Computed values

F-43m CdTe containing 9.0×10²⁰ cm⁻³ of P_Te defects (6.25% of Te sites), neutral dopant repeated periodically, cell clamped at the dopant-free r2SCAN+rVV10 lattice, SO coupling ignored by r2SCAN meta-GGA (remark: not checked against measurements) → Fermi level below the valence band edge 0.183 eV, Fermi level below the conduction band edge 1.341 eV
crystalline germanium (Fd-3m) doped to 1.4×10²¹ cm⁻³ with substitutional zinc (3.12 atomic percent), periodically doped with neutral impurities, r2SCAN cell parameters from before doping, excluding SOC, CB edge read at the L point by TASK on r2SCAN geometries (remark: not checked against measurements; the Fermi level is uncertain) → Fermi level below the valence band edge 0.851 eV, Fermi level below the conduction band edge 1.475 eV
BP (F-43m) with 6.25% of the P atoms replaced by C (2.7×10²¹ cm⁻³), periodic charge-neutral doping, pristine r2SCAN lattice constants, SOC not included by HSE06 on r2SCAN geometries (remark: not checked against measurements) → Fermi level below the valence band edge (undoped host with as many holes in jellium) 0.577 eV
F-43m AlAs containing 6.8×10²⁰ cm⁻³ of Cd_Al defects (3.12% of Al sites), periodic charge-neutral doping, pristine r2SCAN lattice constants, SOC not included by LAK on r2SCAN geometries (remark: not checked against measurements) → Fermi level below the valence band edge (undoped host with as many holes in jellium) 0.146 eV
BAs (F-43m) with 3.12% of the B atoms replaced by Zn (1.1×10²¹ cm⁻³), periodic charge-neutral doping, pristine r2SCAN lattice constants, SOC not included by TASK on r2SCAN geometries (remark: not checked against measurements) → Fermi level below the valence band edge (undoped host with as many holes in jellium) 0.440 eV
Si3Ge (P-4m2) with Ga on 0.694% of the Si sites (2.5×10²⁰ cm⁻³), ordered alloy, periodic array of neutral dopants, site beside 2 Si and 2 Ge, at the undoped r2SCAN lattice, site symmetry mm2, no spin-orbit coupling by r2SCAN meta-GGA (remark: not checked against measurements; another form is close in energy, and other methods may prefer it) → Fermi level below the valence band edge (undoped host with as many holes in jellium) 0.147 eV
F-43m InP containing 3.1×10²⁰ cm⁻³ of Hg_In defects (1.56% of In sites), neutral dopant repeated periodically, cell clamped at the dopant-free r2SCAN+rVV10 lattice, SO coupling ignored by TASK on r2SCAN geometries (remark: not checked against measurements) → Fermi level below the valence band edge (undoped host with as many holes in rigid bands) 0.116 eV, density of states at the Fermi level (undoped host with as many holes in rigid bands) 4e+21 per eV per cm³
BAs (F-43m) with Be on 1.56% of the B sites (5.7×10²⁰ cm⁻³), periodic array of neutral dopants, at the undoped r2SCAN lattice, no spin-orbit coupling by HSE06 on r2SCAN geometries (remark: not checked against measurements) → Fermi level below the valence band edge (undoped host with as many holes in rigid bands) 0.248 eV, density of states at the Fermi level (undoped host with as many holes in rigid bands) 3.6e+21 per eV per cm³
InAs (F-43m) with Hg on 6.25% of the In sites (1.1×10²¹ cm⁻³), periodic array of neutral dopants, at the undoped r2SCAN+rVV10 lattice, no spin-orbit coupling by TASK on r2SCAN geometries (remark: not checked against measurements) → Fermi level below the valence band edge (undoped host with as many holes in rigid bands) 0.292 eV, density of states at the Fermi level (undoped host with as many holes in rigid bands) 6.1e+21 per eV per cm³
F-43m AlSb containing 5.4×10²⁰ cm⁻³ of Zn_Al defects (3.12% of Al sites), neutral dopant repeated periodically, cell clamped at the dopant-free r2SCAN+rVV10 lattice, SO coupling ignored by HSE06 on r2SCAN geometries (remark: not checked against measurements) → Fermi level below the valence band edge (undoped host with as many holes in jellium) 0.180 eV
GaP (F-43m) with Zn on 6.25% of the Ga sites (1.5×10²¹ cm⁻³), periodic array of neutral dopants, at the undoped r2SCAN lattice, no spin-orbit coupling by TASK on r2SCAN geometries (remark: not checked against measurements) → Fermi level below the valence band edge 0.328 eV, Fermi level below the conduction band edge 2.664 eV
InAlP2 (P-4m2) with C on 3.12% of the P sites (6.8×10²⁰ cm⁻³), ordered alloy, periodic array of neutral dopants, at the undoped r2SCAN lattice, no spin-orbit coupling by r2SCAN meta-GGA (remark: not checked against measurements) → Fermi level below the valence band edge (undoped host with as many holes in jellium) 0.211 eV
2H-WS2 (P63/mmc) with V on 3.12% of the W sites (5.7×10²⁰ cm⁻³), bulk layered crystal, periodic array of neutral dopants, at the undoped r2SCAN+rVV10 lattice, no spin-orbit coupling by TASK on r2SCAN+rVV10 geometries (remark: not checked against measurements) → Fermi level below the valence band edge 0.329 eV, Fermi level below the conduction band edge 1.648 eV
F-43m ZnSe containing 3.4×10²⁰ cm⁻³ of N_Se defects (1.56% of Se sites), periodic charge-neutral doping, pristine r2SCAN lattice constants, SOC not included by LAK on r2SCAN geometries (remark: not checked against measurements) → Fermi level below the valence band edge (undoped host with as many holes in rigid bands) 0.089 eV, density of states at the Fermi level (undoped host with as many holes in rigid bands) 5.8e+21 per eV per cm³
F-43m CdTe containing 9.0×10²⁰ cm⁻³ of Na_Cd defects (6.25% of Cd sites), neutral dopant repeated periodically, cell clamped at the dopant-free r2SCAN+rVV10 lattice, SO coupling ignored by HSE06 on r2SCAN geometries (remark: not checked against measurements) → Fermi level below the valence band edge (undoped host with as many holes in rigid bands) 0.206 eV, density of states at the Fermi level (undoped host with as many holes in rigid bands) 6.9e+21 per eV per cm³
GaAlAs2 in the P-4m2 structure with 12.5% Cd occupancy of the Ga sublattice (1.4×10²¹ cm⁻³), periodically doped ordered alloy, neutral impurities, r2SCAN cell parameters from before doping, excluding SOC by LAK on r2SCAN geometries (remark: not checked against measurements) → Fermi level below the valence band edge (undoped host with as many holes in jellium) 0.284 eV